* PbVF6 (No. 166): SevenNet-l3i5 (machine-learned potential) (remark: without LO-TO splitting) ω_max(Γ) 575 cm^-1